Relaxed structures from a DFT study of interstitial H near the interface of ZrO2/SiO2 on Si(001)

They can include metastable forms and reference structures, such as a clean host or a free molecule. Learned potentials proposed many of the starting structures, and made any amorphous part.

A periodic cell (H5O130Si122Zr33, charge +1), relaxed in r2SCAN:
290
Lattice="10.8885 0 0 0 10.8885 0 1.0815 -0.3679 38.1182" pbc="T T T"
O 2.86 2.734 0.137
O 8.325 8.112 0.205
Si 4.038 3.86 0.302
Si 9.46 9.276 0.303
Si 1.598 1.74 0.434
Si 2.002 7.05 0.417
Si 4.101 9.383 0.433
Si 7.204 6.977 0.524
Si 7.516 1.806 0.593
Si 9.187 3.584 0.624
Si 2.83 0.055 1.627
Si 0.244 8.155 1.576
Si 8.484 0.028 1.744
Si 5.678 2.787 1.672
Si 3.037 5.464 1.746
Si 8.315 5.39 1.818
Si 5.635 8.202 1.764
Si 0.109 2.771 1.871
Si 4.275 1.382 2.994
Si 9.788 6.799 3.025
Si 1.537 9.54 3.024
Si 1.567 4.161 3.095
Si 7.035 9.578 3.072
Si 9.792 1.302 3.216
Si 6.932 4.108 3.18
Si 4.351 6.809 3.152
Si 5.633 0.035 4.407
Si 2.935 2.742 4.399
Si 2.92 8.196 4.409
Si 8.408 8.173 4.394
Si 0.264 -0.043 4.518
Si 8.357 2.713 4.463
Si 0.222 5.496 4.465
Si 5.654 5.473 4.558
Si 1.615 1.379 5.814
Si 6.989 1.37 5.805
Si 4.258 4.087 5.824
Si 9.741 4.098 5.8
Si 7.065 6.843 5.831
Si 1.576 6.852 5.807
Si 4.292 9.549 5.789
Si 9.742 9.505 5.819
Si 8.369 0.004 7.139
Si 2.959 0.025 7.186
Si 0.223 2.736 7.158
Si 5.645 2.737 7.162
Si 2.919 5.479 7.159
Si 8.402 5.457 7.189
Si 0.213 8.167 7.188
Si 5.67 8.198 7.164
Si 4.325 1.386 8.549
Si 9.725 1.368 8.503
Si 1.571 4.123 8.519
Si 7.007 4.09 8.524
Si 4.303 6.816 8.52
Si 1.578 9.535 8.526
Si 7.037 9.554 8.532
Si 9.754 6.815 8.564
Si 5.704 0.033 9.896
Si 11.066 -0.014 9.858
Si 8.356 2.716 9.879
Si 2.967 2.792 9.864
Si 5.659 5.454 9.89
Si 11.109 5.452 9.912
Si 2.959 8.188 9.885
Si 8.378 8.185 9.907
Si 1.574 1.387 11.101
Si 9.694 4.094 11.224
Si 1.594 6.829 11.249
Si 4.363 9.545 11.226
Si 7.037 1.367 11.317
Si 4.329 4.112 11.303
Si 7.001 6.823 11.254
Si 9.716 9.544 11.298
Si 2.979 0.095 12.434
Si 11.073 2.665 12.458
Si 2.976 5.522 12.635
Si 8.353 5.47 12.61
Si 11.12 8.182 12.613
Si 8.34 -0.029 12.728
Si 5.69 2.737 12.691
Si 5.692 8.192 12.661
Si 1.538 4.049 13.74
Si 1.682 9.615 13.78
Si 4.292 1.32 13.966
Si 9.801 1.333 13.956
Si 9.744 6.826 13.973
Si 7.031 4.126 14.066
Si 4.267 6.925 14.076
Si 7.011 9.494 14.189
Si 2.632 2.525 15.093
Si 10.952 5.191 15.108
Si 0.573 0.195 15.195
Si 8.753 2.976 15.222
Si 5.868 5.777 15.337
Si 3.293 8.776 15.251
Si 5.103 10.408 15.278
Si 8.247 7.861 15.496
O 1.58 1.401 15.659
O 9.864 4.092 15.736
O 7.071 6.775 15.819
H 0.858 5.815 16.192
O 3.058 3.35 16.436
O 8.214 2.189 16.559
O 11.21 10.258 16.602
H 5.375 -0.05 16.682
O 5.122 5.414 16.748
O 2.5 8.648 16.723
O 8.91 8.128 16.995
Si 1.298 9.367 17.558
O 6.453 3.516 17.911
Si 7.865 2.731 18.035
Si 2.589 3.4 17.977
O 10.035 5.945 18.025
O 1.062 3.989 18.117
Si 5.309 4.635 18.133
Si 9.795 7.537 18.223
O 11.235 8.268 18.275
O 2.679 1.919 18.599
O 9.198 3.524 18.56
O 3.822 4.228 18.67
Si 10.497 4.523 18.657
O 1.984 10.265 18.725
O 7.497 1.538 19.039
O 5.973 5.54 19.315
Si 2.077 0.77 19.536
O 9.027 7.766 19.675
O 0.577 1.278 19.93
O 6.66 10.134 20.041
O 10.723 4.771 20.244
Si 7.559 0.587 20.32
O 9.142 0.255 20.536
Si 6.337 5.182 20.84
O 2.956 0.591 20.888
Si 10.423 1.036 21.111
O 7.794 4.626 21.261
Si 9.201 8.014 21.266
Zr 5.951 8.852 21.338
O 5.254 4.135 21.47
O 6.277 6.66 21.543
O 7.092 1.249 21.715
O 3.256 5.768 21.745
O 10.339 9.002 21.682
O 10.042 2.416 21.946
Zr 9.756 4.477 21.861
O 4.116 8.256 21.98
O 9.359 6.621 22.142
O 7.824 8.558 22.066
O 2.829 3.151 22.227
O 1.528 7.671 22.249
Si 3.88 4.366 22.259
O 11.124 0.312 22.391
Si 3.006 7.184 22.469
O 5.344 10.332 22.639
Zr 3.172 1.028 22.801
O 11.291 4.795 23.223
Zr 0.709 9.249 23.194
Zr 7.508 6.541 23.263
O 2.602 9.966 23.382
Zr 6.588 0.889 23.607
O 4.89 1.978 23.684
O 1.639 1.787 23.865
O 3.851 4.594 23.918
O 6.431 4.963 23.901
Zr 10.443 1.542 24.039
O 8.834 4.961 24.049
O 8.426 2.04 24.092
O 3.333 7.204 24.138
O 5.894 7.586 24.105
Zr 1.868 3.804 24.248
Zr 4.453 9.203 24.225
H 8.787 8.558 24.601
Zr 10.462 6.039 24.811
O 8.664 7.62 24.806
O 11.437 7.857 24.78
O 10.574 10.585 24.812
O 6.313 10.131 24.939
Zr 5.033 5.928 25.1
O 3.78 0.292 25.2
Zr 7.537 3.64 25.158
O 10.992 3.081 25.345
O 6.599 1.674 25.649
O 1.373 5.475 25.562
Zr 4.552 2.198 25.852
O 2.726 3.029 26.008
O 5.604 4.016 26.066
Zr 2.149 7.313 26.145
O 3.74 8.742 26.146
O 6.74 6.259 26.43
O 3.757 6.016 26.637
O 8.608 9.724 26.627
O 9.72 6.053 26.654
Zr 6.805 -0.225 26.86
Zr 10.53 10.42 26.927
O 1.484 0.771 26.968
Zr 8.259 7.589 27.027
O 1.29 9.115 27.012
Zr 3.053 10.449 27.045
O 8.01 3.745 27.064
O 9.934 1.458 27.151
Zr 0.948 2.727 27.264
O 4.745 0.857 27.484
O 6.478 8.834 27.717
Zr 6.5 4.882 28.042
O 1.876 6.846 28.189
O 9.969 7.931 28.194
O 7.298 1.109 28.326
O 10.407 3.944 28.315
O 2.259 3.75 28.458
Zr 8.912 2.479 28.573
O 4.912 3.638 28.59
Zr 3.364 5.456 28.658
O 8.026 6.193 28.706
Zr 9.979 5.865 28.935
O 5.22 6.379 28.989
O 2.83 9.651 29.016
O 10.621 10.331 29.023
Zr 0.86 8.514 29.155
Zr 5.616 1.84 29.388
O 0.867 1.876 29.508
O 7.308 3.456 29.569
Zr 5.751 8.33 29.583
O 5.414 10.506 29.868
O 3.707 1.497 30.027
O 11.085 6.948 30.291
Zr 2.328 2.959 30.38
O 9.249 1.862 30.473
O 2.868 5.107 30.535
O 7.379 8.207 30.56
Zr 3.581 10.358 30.716
Zr 10.885 0.484 30.781
O 9.559 4.669 30.908
O 4.413 8.478 31.099
O 0.972 9.382 31.055
O 5.841 2.494 31.428
Zr 7.917 3.25 31.61
O 1.938 0.894 31.79
O 1.042 3.687 31.864
Si 7.704 8.407 32.136
O 3.513 3.387 32.239
Si 10.572 4.521 32.156
O 7.059 4.953 32.255
O 9.174 7.861 32.383
Zr 11.175 7.908 32.372
O 9.867 0.062 32.472
O 2.416 7.221 32.469
O 7.444 9.953 32.506
Si 4.828 2.596 32.707
Zr 2.525 5.186 32.684
O 7.808 1.699 32.823
O 11.221 5.838 32.813
O 3.161 9.849 32.899
O 6.508 7.591 32.96
Si 8.395 0.234 33.132
O 4.248 1.112 33.061
Si 2.726 0.496 33.188
O 4.728 5.946 33.182
Zr 4.067 7.977 33.218
O 9.74 3.619 33.258
Si 6.376 5.942 33.306
O 5.44 3.309 34.037
O 11.182 8.745 34.158
O 1.902 0.799 34.502
O 2.408 5.212 34.636
O 8.251 0.064 34.749
O 7.19 5.827 34.707
Si 9.972 3.451 34.927
O 3.387 7.615 35.047
O 11.499 2.899 35.254
O 8.774 2.514 35.432
O 9.237 7.48 35.435
O 3.478 2.549 35.502
O 9.634 4.925 35.481
Si 1.945 1.97 35.641
Si 5.108 2.799 35.575
Si 10.727 8.154 35.592
O 6.191 1.567 35.712
Si 8.479 6.065 35.685
Si 2.406 6.453 35.68
Si 7.804 1.246 35.765
O 11.789 6.985 35.936
O 5.437 3.811 36.807
O 10.795 9.24 36.818
O 1.861 1.278 37.098
O 2.836 5.88 37.13
O 7.857 5.999 37.178
O 8.162 0.792 37.258
H 5.828 9.58 37.333
H 10.745 3.632 37.406
O 4.102 7.875 38.07

A periodic cell (H5O130Si122Zr33, net moment 1 μB), relaxed in r2SCAN:
290
Lattice="10.8885 0 0 0 10.8885 0 1.0815 -0.3679 38.1182" pbc="T T T"
O 2.859 2.757 0.184
O 8.316 8.131 0.22
Si 4.041 3.88 0.316
Si 9.458 9.289 0.294
Si 1.996 7.061 0.417
Si 4.095 9.401 0.433
Si 1.593 1.767 0.463
Si 7.188 6.997 0.509
Si 7.514 1.812 0.574
Si 9.185 3.597 0.624
Si 2.827 0.071 1.632
Si 0.239 8.169 1.572
Si 8.485 0.043 1.737
Si 5.682 2.797 1.669
Si 8.303 5.406 1.804
Si 3.035 5.483 1.753
Si 5.63 8.222 1.764
Si 0.1 2.794 1.891
Si 4.275 1.397 2.992
Si 9.779 6.813 3.015
Si 1.532 9.553 3.02
Si 1.564 4.183 3.101
Si 7.034 9.597 3.067
Si 9.784 1.316 3.219
Si 6.931 4.123 3.173
Si 4.347 6.828 3.153
Si 5.631 0.05 4.404
Si 2.933 2.757 4.395
Si 2.915 8.213 4.406
Si 8.404 8.188 4.387
Si 0.261 -0.03 4.513
Si 8.351 2.73 4.46
Si 0.214 5.516 4.462
Si 5.652 5.487 4.551
Si 1.611 1.392 5.808
Si 6.983 1.387 5.8
Si 4.256 4.102 5.818
Si 9.737 4.113 5.794
Si 1.571 6.871 5.801
Si 7.062 6.856 5.823
Si 9.739 9.519 5.812
Si 4.288 9.564 5.782
Si 8.367 0.022 7.128
Si 0.219 2.75 7.148
Si 2.916 5.496 7.148
Si 2.955 0.038 7.179
Si 5.64 2.751 7.157
Si 8.398 5.471 7.182
Si 0.21 8.184 7.182
Si 5.665 8.211 7.154
Si 4.32 1.397 8.541
Si 9.721 1.384 8.494
Si 1.569 4.138 8.502
Si 7.003 4.104 8.515
Si 4.299 6.831 8.511
Si 1.575 9.55 8.52
Si 7.035 9.569 8.514
Si 9.752 6.83 8.553
Si 11.061 0.002 9.848
Si 2.961 2.808 9.846
Si 5.703 0.041 9.883
Si 8.35 2.73 9.87
Si 5.655 5.468 9.88
Si 11.109 5.465 9.897
Si 2.956 8.201 9.879
Si 8.374 8.203 9.889
Si 1.569 1.408 11.084
Si 9.691 4.113 11.206
Si 1.591 6.839 11.238
Si 7 6.843 11.235
Si 4.369 9.552 11.218
Si 7.031 1.376 11.304
Si 4.322 4.122 11.286
Si 9.708 9.559 11.284
Si 2.987 0.12 12.404
Si 11.061 2.68 12.441
Si 2.973 5.526 12.621
Si 8.36 5.501 12.588
Si 11.111 8.195 12.593
Si 8.33 -0.021 12.717
Si 5.682 2.747 12.673
Si 5.694 8.191 12.659
Si 1.526 4.061 13.723
Si 1.688 9.631 13.726
Si 9.788 1.351 13.936
Si 4.283 1.337 13.958
Si 7.034 4.148 14.017
Si 9.739 6.852 13.972
Si 4.276 6.906 14.072
Si 7.005 9.501 14.187
Si 0.566 0.197 15.141
Si 2.612 2.537 15.081
Si 10.949 5.212 15.095
Si 8.736 3.007 15.19
Si 3.287 8.766 15.193
Si 5.879 5.75 15.345
Si 5.087 10.412 15.259
Si 8.237 7.873 15.512
O 1.568 1.397 15.631
O 9.853 4.112 15.697
O 7.059 6.782 15.804
H 0.849 5.831 16.184
O 3.024 3.389 16.405
O 8.139 2.261 16.512
O 11.174 10.21 16.506
O 2.465 8.59 16.633
H 5.346 -0.058 16.668
O 5.202 5.304 16.757
O 8.876 8.132 17.018
Si 1.273 9.329 17.465
Si 7.894 2.7 18.046
Si 2.562 3.424 17.955
O 9.994 5.946 18.024
O 6.451 3.438 18.099
O 1.056 4.047 18.099
Si 5.326 4.598 18.194
Si 9.782 7.536 18.238
O 11.234 8.243 18.214
O 2.589 1.921 18.514
O 9.229 3.506 18.52
O 1.98 10.256 18.576
O 3.813 4.201 18.664
Si 10.489 4.539 18.679
O 7.694 1.389 18.936
O 5.928 5.57 19.346
Si 2.029 0.733 19.427
O 9.095 7.803 19.71
O 11.409 1.17 19.875
O 6.69 10.127 20.062
Si 7.577 0.585 20.317
O 10.71 4.772 20.254
O 9.116 0.224 20.741
O 2.959 0.525 20.726
Si 6.345 5.198 20.872
Si 10.465 0.993 21.16
O 7.806 4.583 21.155
Si 9.258 8.006 21.316
Zr 6.002 8.829 21.367
O 5.263 4.137 21.493
O 6.973 1.411 21.563
O 6.292 6.659 21.596
O 3.254 5.775 21.673
O 10.357 9.02 21.787
Zr 9.713 4.419 21.875
O 10.115 2.388 21.951
O 4.114 8.295 21.95
O 2.784 3.18 22.112
O 9.41 6.594 22.147
O 7.876 8.526 22.087
Si 3.855 4.372 22.223
O 1.571 7.74 22.263
O 11.317 0.327 22.389
Si 3.031 7.178 22.423
Zr 2.943 1.101 22.623
O 5.595 10.193 22.774
O 11.288 4.753 23.209
Zr 0.732 9.259 23.289
Zr 7.585 6.638 23.368
Zr 6.628 1.07 23.493
O 2.647 10.093 23.54
O 4.572 1.693 23.722
O 1.614 1.845 23.902
O 3.858 4.549 23.881
O 8.837 4.905 23.937
O 6.426 5.092 23.944
O 8.492 2.097 24.027
O 3.379 7.122 24.06
Zr 10.454 1.53 24.153
O 5.936 7.701 24.232
Zr 4.401 9.141 24.175
Zr 1.873 3.833 24.298
H 7.874 9.58 24.444
Zr 10.443 6.03 24.711
O 7.458 10.411 24.702
O 8.736 7.453 24.848
O 11.453 7.857 24.817
O 10.619 10.551 24.889
Zr 7.493 3.629 25.044
Zr 5.006 5.965 25.129
O 11.007 3.003 25.446
O 4.742 -0.176 25.525
O 1.362 5.454 25.501
O 6.601 1.675 25.649
Zr 4.579 2.232 25.806
O 2.743 3.042 26.018
O 3.576 8.604 26.029
O 5.555 4.023 26.073
Zr 2.069 7.242 26.232
O 6.67 6.333 26.539
O 9.852 5.909 26.626
Zr 6.703 -0.149 26.723
O 3.715 5.969 26.658
Zr 8.439 7.383 26.902
O 8.465 9.511 26.934
O 1.835 0.677 26.994
Zr 10.449 10.181 26.986
O 7.945 3.668 27.053
O 1.343 9.071 27.134
O 10.038 1.264 27.195
Zr 3.355 10.272 27.195
Zr 1.075 2.536 27.319
O 4.671 1.148 27.577
O 5.615 9.345 27.705
Zr 6.556 4.873 28.068
O 10.13 7.846 28.113
O 1.83 6.718 28.24
O 7.267 1.024 28.29
O 10.431 3.815 28.334
Zr 8.894 2.406 28.467
O 2.276 3.711 28.496
O 4.932 3.788 28.725
Zr 3.449 5.408 28.69
O 8.184 6.066 28.679
Zr 10.135 5.772 28.912
O 5.225 6.482 28.999
O 3.017 9.499 29.101
O 10.655 10.244 29.067
Zr 0.948 8.464 29.193
Zr 5.611 1.816 29.404
O 0.943 1.791 29.526
Zr 5.585 8.458 29.533
O 7.322 3.371 29.562
O 5.397 -0.224 30.086
O 3.687 1.54 30.111
O 11.112 6.938 30.335
O 9.27 1.819 30.412
Zr 2.322 2.977 30.42
O 7.322 8.336 30.387
O 2.833 5.135 30.56
Zr 10.878 0.466 30.773
Zr 3.549 10.433 30.827
O 9.602 4.642 30.921
O 1.071 9.388 31.082
O 4.441 8.556 31.195
O 5.854 2.517 31.467
Zr 7.942 3.23 31.559
O 1.921 0.91 31.872
O 1.054 3.701 31.927
Si 7.692 8.453 31.965
Si 10.581 4.535 32.193
O 7.092 4.936 32.239
O 9.176 7.928 32.217
O 3.529 3.431 32.266
Zr 11.167 7.924 32.346
O 9.885 0.045 32.49
O 2.427 7.249 32.5
O 7.445 9.973 32.453
Si 4.837 2.628 32.726
Zr 2.53 5.215 32.686
O 7.855 1.71 32.816
O 11.211 5.865 32.848
O 6.562 7.59 32.835
O 3.169 9.883 32.997
Si 8.4 0.228 33.11
O 4.229 1.161 33.123
O 4.76 5.979 33.18
Si 6.413 5.969 33.243
Zr 4.085 7.997 33.228
Si 2.714 0.527 33.262
O 9.751 3.638 33.297
O 5.442 3.336 34.068
O 11.165 8.754 34.153
O 1.887 0.822 34.577
O 8.216 0.062 34.734
O 2.421 5.224 34.652
O 7.198 5.879 34.673
Si 9.964 3.467 34.948
O 3.408 7.63 35.084
O 11.494 2.937 35.307
O 9.243 7.493 35.443
O 8.782 2.509 35.456
O 9.608 4.93 35.527
O 3.475 2.579 35.558
Si 5.107 2.822 35.59
Si 10.735 8.164 35.583
O 6.185 1.586 35.741
Si 1.938 2.012 35.684
Si 8.465 6.09 35.672
Si 2.418 6.47 35.681
Si 7.797 1.246 35.753
O 11.8 7.006 35.953
O 5.441 3.829 36.833
O 10.793 9.252 36.818
O 1.845 1.319 37.145
O 2.83 5.887 37.143
O 7.822 6.043 37.166
O 8.158 0.781 37.252
H 5.821 9.597 37.335
H 10.768 3.658 37.423
O 4.096 7.891 38.088

A periodic cell (H5O130Si122Zr33, net moment 1 μB), relaxed in r2SCAN:
290
Lattice="10.8885 0 0 0 10.8885 0 1.0815 -0.3679 38.1182" pbc="T T T"
O 2.859 2.741 0.163
O 8.321 8.123 0.229
Si 4.038 3.866 0.303
Si 9.461 9.281 0.3
Si 1.598 1.742 0.434
Si 2.005 7.054 0.407
Si 4.105 9.393 0.44
Si 7.203 6.98 0.524
Si 7.515 1.808 0.592
Si 9.187 3.587 0.628
Si 2.83 0.06 1.633
Si 0.245 8.156 1.57
Si 8.484 0.032 1.745
Si 5.677 2.791 1.673
Si 3.034 5.469 1.746
Si 8.312 5.392 1.821
Si 5.635 8.204 1.768
Si 0.106 2.771 1.874
Si 4.274 1.387 2.996
Si 9.787 6.802 3.023
Si 1.534 9.541 3.022
Si 1.564 4.165 3.093
Si 7.034 9.582 3.073
Si 9.788 1.305 3.219
Si 6.929 4.111 3.182
Si 4.345 6.812 3.154
Si 5.629 0.036 4.408
Si 2.93 2.745 4.399
Si 2.914 8.197 4.41
Si 8.405 8.174 4.394
Si 0.26 -0.044 4.518
Si 8.351 2.715 4.465
Si 0.217 5.497 4.464
Si 5.648 5.474 4.558
Si 1.608 1.38 5.813
Si 6.982 1.371 5.807
Si 4.252 4.088 5.825
Si 9.734 4.1 5.801
Si 7.059 6.844 5.83
Si 1.569 6.853 5.807
Si 9.736 9.506 5.82
Si 4.285 9.55 5.789
Si 8.362 0.004 7.139
Si 2.951 0.025 7.186
Si 0.214 2.735 7.157
Si 5.636 2.737 7.163
Si 2.911 5.479 7.159
Si 8.393 5.457 7.189
Si 0.205 8.166 7.188
Si 5.662 8.198 7.163
Si 9.715 1.369 8.503
Si 1.562 4.123 8.517
Si 6.997 4.09 8.524
Si 4.294 6.816 8.52
Si 1.569 9.535 8.526
Si 7.028 9.553 8.529
Si 4.314 1.385 8.55
Si 9.744 6.815 8.564
Si 5.694 0.03 9.895
Si 11.054 -0.015 9.858
Si 8.344 2.714 9.879
Si 2.953 2.791 9.862
Si 11.097 5.449 9.911
Si 5.647 5.452 9.891
Si 2.949 8.186 9.885
Si 8.366 8.184 9.905
Si 1.559 1.389 11.1
Si 9.679 4.094 11.223
Si 1.582 6.826 11.247
Si 4.354 9.54 11.227
Si 7.024 1.364 11.316
Si 4.315 4.109 11.302
Si 6.989 6.822 11.254
Si 9.702 9.543 11.297
Si 2.969 0.096 12.426
Si 11.052 2.662 12.458
Si 2.961 5.517 12.634
Si 8.34 5.471 12.61
Si 11.104 8.178 12.609
Si 8.323 -0.034 12.729
Si 5.674 2.733 12.69
Si 5.678 8.184 12.665
Si 1.518 4.046 13.737
Si 1.669 9.615 13.764
Si 4.274 1.317 13.966
Si 9.778 1.333 13.958
Si 9.729 6.826 13.975
Si 7.013 4.125 14.059
Si 4.253 6.913 14.079
Si 6.995 9.488 14.193
Si 2.612 2.524 15.091
Si 10.934 5.188 15.11
Si 0.555 0.189 15.18
Si 8.723 2.974 15.227
Si 3.271 8.767 15.239
Si 5.849 5.761 15.35
Si 5.082 10.402 15.276
Si 8.232 7.856 15.505
O 1.562 1.392 15.646
O 9.841 4.089 15.718
O 7.052 6.77 15.803
H 0.838 5.813 16.192
O 3.037 3.365 16.418
O 8.162 2.203 16.555
O 11.177 10.23 16.565
H 5.353 -0.058 16.679
O 2.464 8.62 16.692
O 5.126 5.39 16.762
O 8.885 8.113 17.001
Si 1.264 9.345 17.534
Si 2.571 3.403 17.967
O 6.457 3.526 17.978
O 10.006 5.929 18.026
Si 7.859 2.717 18.06
O 1.052 4.002 18.1
Si 5.302 4.641 18.173
Si 9.767 7.519 18.239
O 11.21 8.249 18.254
O 2.647 1.905 18.544
O 9.217 3.489 18.537
O 3.807 4.212 18.667
Si 10.488 4.514 18.675
O 1.959 10.259 18.67
O 7.509 1.489 19.022
O 5.916 5.576 19.346
Si 2.054 0.759 19.493
O 9.01 7.764 19.682
O 11.449 1.265 19.904
O 6.67 10.091 20.031
O 10.721 4.757 20.249
Si 7.559 0.545 20.319
O 9.148 0.226 20.536
O 2.959 0.562 20.814
Si 6.359 5.18 20.857
Si 10.426 1.012 21.108
O 7.81 4.529 21.112
Si 9.184 8 21.285
Zr 5.962 8.802 21.347
O 5.279 4.125 21.489
O 6.346 6.637 21.582
O 7.089 1.223 21.7
O 10.35 8.965 21.68
O 3.253 5.727 21.766
O 10.044 2.391 21.941
Zr 9.706 4.456 21.86
O 4.118 8.211 21.939
O 9.313 6.586 22.121
O 7.836 8.575 22.091
O 2.815 3.133 22.163
O 1.54 7.66 22.242
Si 3.888 4.322 22.256
O 11.165 0.295 22.37
Si 3.013 7.156 22.464
O 5.361 10.275 22.634
Zr 3.125 1.01 22.731
O 11.277 4.815 23.189
Zr 0.705 9.216 23.206
Zr 7.561 6.611 23.402
O 2.609 9.962 23.388
Zr 6.577 0.847 23.599
O 4.829 1.909 23.594
O 1.656 1.79 23.861
O 3.867 4.503 23.927
O 6.445 4.983 23.944
Zr 10.446 1.54 24.03
O 8.843 4.865 24.003
O 8.426 1.975 24.097
O 3.339 7.16 24.123
O 5.876 7.596 24.139
Zr 1.823 3.828 24.215
Zr 4.454 9.191 24.246
Zr 10.412 6.027 24.809
O 11.455 7.846 24.786
O 10.619 10.597 24.817
O 8.717 7.466 24.854
O 6.355 10.115 24.936
Zr 5.007 5.917 25.105
Zr 7.515 3.601 25.151
O 3.864 0.231 25.265
O 10.974 3.078 25.318
H 8.633 9.759 25.434
O 1.367 5.467 25.528
O 6.513 1.71 25.57
Zr 4.473 2.274 25.728
O 2.664 3.073 26.002
O 5.572 4.017 26.106
Zr 2.123 7.288 26.15
O 3.733 8.666 26.134
O 6.696 6.269 26.44
O 8.626 9.776 26.402
O 3.727 5.982 26.648
O 9.798 5.979 26.699
Zr 6.437 -0.183 26.91
Zr 8.297 7.561 26.892
Zr 10.636 10.461 26.934
O 1.534 0.782 27.009
O 7.993 3.74 27.05
O 1.342 9.131 27.026
O 9.975 1.473 27.145
Zr 3.149 10.407 27.085
Zr 0.954 2.734 27.261
O 4.688 1.15 27.487
O 6.732 8.806 27.75
Zr 6.503 4.934 28.043
O 9.977 7.981 28.112
O 1.831 6.833 28.198
O 7.262 1.129 28.289
O 10.396 3.914 28.34
Zr 8.884 2.452 28.538
O 2.259 3.76 28.474
O 4.895 3.788 28.71
Zr 3.371 5.479 28.677
O 8.05 6.174 28.686
Zr 9.992 5.86 28.884
O 5.21 6.462 28.972
O 10.601 10.351 29.015
Zr 0.829 8.518 29.15
O 2.791 9.645 29.076
Zr 5.605 1.939 29.337
O 0.887 1.871 29.535
Zr 5.839 8.364 29.531
O 7.307 3.463 29.559
O 5.407 10.5 29.685
O 3.746 1.517 30.079
O 11.028 6.972 30.289
Zr 2.338 2.964 30.383
O 9.232 1.849 30.456
O 2.834 5.136 30.553
O 7.417 8.195 30.593
Zr 3.631 10.366 30.7
Zr 10.882 0.492 30.782
O 9.565 4.647 30.928
O 4.517 8.543 31.126
O 0.906 9.387 31.065
O 5.859 2.507 31.434
Zr 7.925 3.254 31.587
O 1.945 0.891 31.794
O 1.057 3.676 31.888
O 3.531 3.407 32.244
Si 10.586 4.511 32.164
Si 7.707 8.419 32.163
O 7.077 4.962 32.262
O 2.433 7.238 32.447
Zr 11.164 7.907 32.361
O 9.875 0.093 32.496
O 9.17 7.876 32.458
O 7.444 9.974 32.514
Si 4.843 2.608 32.702
Zr 2.533 5.198 32.672
O 7.816 1.726 32.846
O 11.235 5.838 32.807
O 3.177 9.857 32.901
O 6.515 7.604 32.996
Si 8.399 0.257 33.135
O 4.258 1.13 33.078
Si 2.738 0.501 33.18
O 4.74 5.95 33.181
Zr 4.087 7.99 33.188
O 9.763 3.62 33.284
Si 6.387 5.948 33.308
O 5.446 3.319 34.044
O 11.207 8.742 34.165
O 1.919 0.805 34.505
O 2.411 5.225 34.638
O 7.204 5.824 34.715
O 8.251 0.073 34.757
Si 9.986 3.454 34.938
O 3.406 7.63 35.043
O 11.509 2.899 35.284
O 8.791 2.521 35.465
O 3.486 2.556 35.528
O 9.649 4.925 35.51
O 9.255 7.479 35.459
Si 1.956 1.97 35.641
Si 5.114 2.809 35.573
Si 10.747 8.157 35.591
O 6.198 1.582 35.731
Si 8.492 6.066 35.687
Si 2.428 6.471 35.667
Si 7.811 1.256 35.767
O 11.815 7.003 35.97
O 5.439 3.818 36.817
O 10.795 9.247 36.824
O 1.87 1.272 37.103
O 2.863 5.888 37.123
O 7.861 6.005 37.184
O 8.158 0.789 37.266
H 5.835 9.593 37.346
H 10.757 3.643 37.419
O 4.104 7.888 38.085
